Simulation summary

* MoZrSe2Te2, two-dimensional crystal: BLYP (remark: doubtful) workfunction 4.91 eV
* ordered W0.5Mo0.5Te2, two-dimensional crystal: PW91 workfunction 4.38 eV
* ZnSc2S4, two-dimensional crystal: DFT (LDA) (remark: doubtful) workfunction 7.03 eV
* PbGeSe2Te, sheet, on the lattice of PbSnSe2Te: rVV10 (remark: doubtful) workfunction 5.84 eV
* SnMoSe4, two-dimensional crystal: DFT-PBE workfunction 5.31 eV
* FeBr2, two-dimensional crystal: DFT (LDA) workfunction 5.43 eV
* Mo2ReS3Se3, two-dimensional crystal, -1% biaxial strain in its plane: PW91 (remark: doubtful) workfunction 4.04 eV
* VSSe, two-dimensional crystal: DFT (LDA) (remark: doubtful) workfunction 5.91 eV